1. all-amorphous Hf0.5Zr0.5O2-on-SiO2 stack, Zr atom (bonded to 5 O at 1.88 to 2.31 Å; 4.2 Å from the defect's centre; 2.0 Å into the amorphous Hf0.5Zr0.5O2 from the interface) at an O vacancy (charge +2; 5.6 Å into the amorphous Hf0.5Zr0.5O2 from the interface) in a stack: PBEsol ΔSCF on HSE06 geometries (remark: atoms' shifts narrowly missed their lab check; one small model of the interface; includes a wider rearrangement of the stack) core-level Zr 3d binding-energy shift (relative to the same atom without the defect) 0.15 eV, initial-state part of the Zr 3d shift (relative to the same atom without the defect) 0.10 eV, final-state (screening) part of the Zr 3d shift (relative to the same atom without the defect) 0.05 eV
2. all-amorphous ZrO2-on-Al2O3 stack, Zr atom (bonded to 7 O at 1.99 to 2.35 Å; 2.0 Å from the defect's centre; 2.4 Å into the amorphous ZrO2 from the interface) at an O vacancy (charge +2; 4.2 Å into the amorphous ZrO2 from the interface) in a stack: HSE06 ΔSCF (remark: atoms' shifts narrowly missed their lab check; one small model of the interface; includes a wider rearrangement of the stack; atoms move off their sites) core-level Zr 3d binding-energy shift (relative to the same atom without the defect) 0.20 eV